Computed values

Hg4SSe3 [Pmn21]; HSE06; theoretical ε(lowest unoccupied) − ε(highest occupied) 0.041 eV
Pb6S5Se [P-3m1], neutral S vacancy (site 1 of 3), 36-atom cell; LDA; theoretical ε(lowest unoccupied) − ε(highest occupied) 0.163 eV
In2NP [P3m1], Zr substituting for In (site 2 of 6), 1 in 18; HSE06; theoretical ε(lowest unoccupied) − ε(highest occupied) 0.000 eV
CuSbSe [#62], neutral missing antimony atom, 24 atoms per supercell; HSE06; theoretical ε(lowest unoccupied) − ε(highest occupied) 0.000 eV
AgAs₂ [#14], gold-for-silver substitution, 1 out of 8; LDA; theoretical ε(lowest unoccupied) − ε(highest occupied) 0.132 eV
Ca₂IrNiO₆ [#12], ruthenium-for-iridium substitution, 1 out of 4; r2SCANh (remark: doubtful: the moment doesn't fit the electron count, so bands are partly filled on this k-mesh); theoretical ε(lowest unoccupied) − ε(highest occupied) 0.000 eV; total spin moment per cell 14 μ_B; maximum atom-resolved spin moment 1.805 μ_B
Ga₂InSb₃ [#156], tin-for-antimony substitution (site 3 of 6), 1 out of 18; SCAN+rVV10; theoretical ε(lowest unoccupied) − ε(highest occupied) 0.000 eV
CuMg₅O₆ [#12]; HSE06; theoretical ε(lowest unoccupied) − ε(highest occupied) 3.403 eV; maximum atom-resolved spin moment 0.758 μ_B
As₄Ga₆InP₃ [#160], germanium-for-gallium substitution (site 1 of 6), 1 out of 18; HSE06; theoretical ε(lowest unoccupied) − ε(highest occupied) 0.000 eV
In₇P₂Sb₅ [#1], germanium-for-antimony substitution (site 5 of 5), 1 out of 10; HSE06; theoretical ε(lowest unoccupied) − ε(highest occupied) 0.000 eV
tavorite FLiO₄PV, molybdenum-for-vanadium substitution (site 1 of 2), 25% Mo doping; TASK; theoretical ε(lowest unoccupied) − ε(highest occupied) 0.538 eV
stannite Cu2HgSnSe4 [I-42m], Hf substituting for Cu, 1 in 8; TM; theoretical ε(lowest unoccupied) − ε(highest occupied) 0.000 eV
MoO₄P [#63], manganese-for-molybdenum substitution, 1 out of 8; N12 (remark: not the ground state; doubtful: the moment doesn't fit the electron count, so bands are partly filled on this k-mesh); theoretical ε(lowest unoccupied) − ε(highest occupied) 0.000 eV
SnB2TiO6 [R-3], Ta substituting for Ti, 1 in 4; RS-DDH; theoretical ε(lowest unoccupied) − ε(highest occupied) 0.987 eV; total spin moment per cell 1 μ_B; maximum atom-resolved spin moment 0.694 μ_B
ordered In₀.₆₂₅Ga₀.₃₇₅As [#146], aluminum-for-gallium substitution, 1 out of 6; HSE06; theoretical ε(lowest unoccupied) − ε(highest occupied) 0.051 eV
ordered Sr₀.₇₅Ca₀.₂₅S [#123], nitrogen-for-sulfur substitution (next to 6 Sr), 1 out of 16; HSE06; theoretical ε(lowest unoccupied) − ε(highest occupied) 2.026 eV; total spin moment per cell 1 μ_B; maximum atom-resolved spin moment 0.872 μ_B